DFT results

compound, case, theory, average effective coordination number of Lu, average length of bonds to Lu [Å], average effective coordination number of Zr, average length of bonds to Zr [Å], average effective coordination number of Ta, average length of bonds to Ta [Å]
"monoclinic ZrO2 (P21/c) alloyed with Lu and Ta at 6.25% and 6.25% of the metal sites, respectively", "σ = 0, single SQS configuration, Zr28Lu2Ta2O64", r2SCAN+rVV10, 6.8, 2.222, 6.7, 2.141, 6.6, 2.046